Calculated properties

An O atom (bonded to 2 In, 1 Ga and 1 Zn at 1.84 to 2.27 Å) in amorphous InGaZnO4 (defect-free, quenched sample 4) was studied in r2SCAN meta-GGA (remark: such values missed their lab check; a learned potential made the glass), where its quadrupole coupling C_Q of ¹⁷O equals -2.86 MHz and its field-gradient asymmetry η equals 0.26.